At the DFT-r2SCAN level, BaSn6 in Cmcm shows a ΔHf of -0.2 eV/atom.
According to DFT-PBE, Ag2BaMg2 in I4/mmm has a ΔHf of -0.2 eV/atom.
According to DFT-r2SCAN, BaHgPb in P-3m1 has a ΔHf of -0.6 eV/atom.
According to DFT-r2SCAN, LuPdGe in Imm2 has a ΔHf of -1.0 eV/atom.
At the DFT-r2SCAN level, OsPZr in P-62m shows a ΔHf of -1.0 eV/atom.
At the r2SCAN+U level, GeMnO4 in I41md shows a ΔHf of -1.9 eV/atom.
At the r2SCAN+rVV10 level, sulvanite Cu3S4V in P-43m shows a ΔHf of -0.7 eV/atom.
According to r2SCAN+U, Fe4H3O8 in Pm has a ΔHf of -1.4 eV/atom.